Formula; Symmetry; Case; Theory; Remark; Log10 of the vacancies per host atom needed to trap half of the Cl (100 °C); Log10 of the vacancies per host atom needed to trap half of the Cl (400 °C); Log10 of the vacancies per host atom needed to trap half of the Cl (800 °C)
TiC; Fm-3m; Cl trapped at a vacancy of Ti; r2SCAN; "not checked against measurements; the lowest interstitial has a host atom off its site, which may take a high barrier to reach; the lone vacancy reconstructs, with host C displaced off the lattice sites"; -56.1; -30.6; -18.8